{"compound": "interstitial Ir in a-SiN:H with 20 at.% H", "system": "midgap Fermi level", "method": "DD-PBE0 on r2SCAN geometries", "remark": "not checked against measurements; the glass is a bond-switching model; no lower charge was tried", "q of the most stable charge state [e]": -1}
{"compound": "an extra Cu atom in amorphous TiSi2O6", "system": "Fermi level at mid-gap", "method": "r2SCAN+rVV10 on r2SCAN geometries", "remark": "not checked against measurements; a learned potential made the glass", "q of the most stable charge state [e]": 1}
{"compound": "added Sc atom in a-InGaZnO4", "system": "midgap Fermi level", "method": "DFT-r2SCAN", "remark": "not checked against measurements; a learned potential made the glass", "q of the most stable charge state [e]": 3}
{"compound": "an extra Na atom in amorphous SiO2", "system": "Fermi level at mid-gap", "method": "PBEsol on r2SCAN geometries", "remark": "not checked against measurements; a learned potential made the glass", "q of the most stable charge state [e]": 1}
{"compound": "an extra In atom in silicon-rich hydrogenated amorphous silicon nitride (SiN:H) with 13% H", "system": "Fermi level at mid-gap", "method": "DD-PBE0 on r2SCAN geometries", "remark": "not checked against measurements; the glass is a bond-switching model", "q of the most stable charge state [e]": 1}
{"compound": "added copper atom in densified amorphous SiO2", "system": "midgap Fermi level", "method": "PBEsol on r2SCAN geometries", "remark": "not checked against measurements; the glass is a bond-switching model", "q of the most stable charge state [e]": 1}
{"compound": "Si (silicon)", "space_group": "Fd-3m, #227", "system": "W interstitial at the interstitial-type Frank partial dislocation, Burgers vector 1/3⟨111⟩, line along ⟨110⟩, fault plane (111), core structure: 5/7 ring, with every atom fourfold, one defect per 15.4 Å of line", "method": "HSE06 on r2SCAN geometries", "remark": "not checked against measurements", "most stable charge state at the dislocation core with the Fermi level at mid-gap [e]": 0.00, "lowest-formation-energy charge state in the bulk crystal, E_F at midgap [e]": 0.00, "charge transition level ε(+1/0) in the bulk, relative to the VBM [eV]": 0.37}
{"compound": "interstitial Ru impurity in a-Si:H with hydrogen concentration of 10 at.%", "system": "midgap Fermi level", "method": "DFT-r2SCAN", "remark": "not checked against measurements; a learned potential made the glass", "q of the most stable charge state [e]": 0.00}
{"compound": "SiC", "space_group": "P63mc", "system": "Si vacancy at the C core of the basal 90° Shockley partial, 4H polytype, Burgers vector 1/3⟨1-100⟩, line along ⟨11-20⟩, glide plane (0001), core structure: glide set, with the single-period reconstruction, one defect per 12.3 Å of line", "method": "HSE06 on r2SCAN geometries", "remark": "not checked against measurements; a neighbour fills the vacancy at the core or in the bulk", "most stable charge state at the dislocation core with the Fermi level at mid-gap [e]": 0.00, "lowest-formation-energy charge state in the bulk crystal, E_F at midgap [e]": 1, "+2/0 charge-state transition energy at the dislocation core, referenced to the bulk valence band edge [eV]": 1.23, "charge transition level ε(+2/+1) in the bulk, relative to the VBM [eV]": 1.31, "charge transition level ε(+1/-1) in the bulk, relative to the VBM [eV]": 2.05, "charge transition level ε(-1/-2) in the bulk, relative to the VBM [eV]": 2.41}
{"compound": "added Zn atom in a-Al2SiO5", "system": "midgap Fermi level", "method": "HSE06 on r2SCAN geometries", "remark": "not checked against measurements; a learned potential made the glass", "q of the most stable charge state [e]": 2}
{"compound": "AlN (aluminum nitride)", "space_group": "P63mc, #186", "system": "Fe replacing Al at an edge-type threading dislocation with an a-type Burgers vector, Burgers vector 1/3⟨11-20⟩, line along [0001], glide plane (1-100), core structure: 4 ring, one defect per 10.0 Å of line", "method": "HSE06 on r2SCAN geometries", "remark": "not checked against measurements", "most stable charge state at the dislocation core with the Fermi level at mid-gap [e]": -1, "lowest-formation-energy charge state in the bulk crystal, E_F at midgap [e]": 0.00, "+1/0 charge-state transition energy at the dislocation core, referenced to the bulk valence band edge [eV]": 0.97, "0/-1 charge-state transition energy at the dislocation core, referenced to the bulk valence band edge [eV]": 2.41, "charge transition level ε(+1/0) in the bulk, relative to the VBM [eV]": 0.39, "charge transition level ε(0/-1) in the bulk, relative to the VBM [eV]": 3.36}
{"compound": "added Na atom in a-GeO2", "system": "midgap Fermi level", "method": "HSE06 on r2SCAN geometries", "remark": "not checked against measurements; a learned potential made the glass", "q of the most stable charge state [e]": 1}
{"compound": "added Mg atom in a-SiO2", "system": "midgap Fermi level", "method": "HSE06 on r2SCAN geometries", "remark": "not checked against measurements; a learned potential made the glass", "q of the most stable charge state [e]": 2}
{"compound": "added Li atom in a-Ga2O3", "system": "midgap Fermi level", "method": "HSE06 on r2SCAN geometries", "remark": "not checked against measurements; a learned potential made the glass", "q of the most stable charge state [e]": 1}
{"compound": "GaN", "space_group": "P63mc", "system": "S on N's site at the threading mixed (a+c) dislocation, Burgers vector 1/3⟨11-23⟩, line along [0001], glide plane (1-100), lowest core structure found, one defect per 10.4 Å of line", "method": "HSE06 on r2SCAN geometries", "remark": "not checked against measurements", "most stable charge state at the dislocation core with the Fermi level at mid-gap [e]": 1, "lowest-formation-energy charge state in the bulk crystal, E_F at midgap [e]": 1, "+1/-1 charge-state transition energy at the dislocation core, referenced to the bulk valence band edge [eV]": 2.07}
{"compound": "extra Li atom in amorphous fluorosilicate glass (SiOF) with 7% F", "system": "midgap Fermi level", "method": "DD-PBE0 on r2SCAN geometries", "remark": "not checked against measurements; the glass is a bond-switching model", "q of the most stable charge state [e]": 1}
{"compound": "added Ir atom in a-HfSiO4", "system": "midgap Fermi level", "method": "PBEsol on r2SCAN geometries", "remark": "not checked against measurements; a learned potential made the glass", "q of the most stable charge state [e]": 1}
{"compound": "added Na atom in a-Ga2O3", "system": "midgap Fermi level", "method": "PBEsol on r2SCAN geometries", "remark": "not checked against measurements; a learned potential made the glass", "q of the most stable charge state [e]": 1}
{"compound": "added La atom in a-LaAlO3", "system": "midgap Fermi level", "method": "r2SCAN+rVV10 on r2SCAN geometries", "remark": "not checked against measurements; a learned potential made the glass", "q of the most stable charge state [e]": 3}
{"compound": "Rb_i in CDO (SiCOH), CH3/Si = 2/3", "system": "midgap Fermi level", "method": "DFT-r2SCAN", "remark": "not checked against measurements; the glass is a bond-switching model", "q of the most stable charge state [e]": 1}
{"compound": "extra Sb atom in OSG (SiCOH) with a methyl group on every Si", "system": "midgap Fermi level", "method": "PBEsol on r2SCAN geometries", "remark": "not checked against measurements; the glass is a bond-switching model", "q of the most stable charge state [e]": 0.00}
{"compound": "added Na atom in a-ZrSiO4", "system": "midgap Fermi level", "method": "r2SCAN+rVV10 on r2SCAN geometries", "remark": "not checked against measurements; a learned potential made the glass", "q of the most stable charge state [e]": 1}
{"compound": "interstitial Zn in organosilicate glass (SiCOH), CH3/Si = 1/3", "system": "midgap Fermi level", "method": "PBEsol on r2SCAN geometries", "remark": "not checked against measurements; the glass is a bond-switching model; no lower charge was tried", "q of the most stable charge state [e]": 0.00}
{"compound": "added K atom in a-Si2N2O", "system": "midgap Fermi level", "method": "PBEsol on r2SCAN geometries", "remark": "not checked against measurements; a learned potential made the glass; the guest binds to a flaw of the glass in some cells", "q of the most stable charge state [e]": 1}